First-principles data

Within DFT-r2SCAN, Ti2Pd2Sn (R-3m) is found to have a states at the Fermi level of 0.47 per eV per atom. Sr2Zn4AlSn3 (P-4m2) was studied in DFT-r2SCAN, where its states at the Fermi level equals 0.22 per eV per atom. Ca2Cu15Zn2 (R-3m) was studied in DFT-r2SCAN, where its states at the Fermi level equals 0.36 per eV per atom. Within DFT-r2SCAN, ScZrNi4In2 (P-6m2) is found to have a states at the Fermi level of 0.75 per eV per atom. Zr3Cu4Ga4 (Immm) was studied in DFT-r2SCAN, where its states at the Fermi level equals 0.31 per eV per atom. Within DFT-r2SCAN, ScRh3Ge2 (P63/mmc) is found to have a states at the Fermi level of 0.32 per eV per atom. CaCo3Si2 (P6/mmm) was studied in DFT-r2SCAN, where its states at the Fermi level equals 0.46 per eV per atom. Within DFT-r2SCAN, Sr2PtGaN (P21/m) is found to have a states at the Fermi level of 0.31 per eV per atom.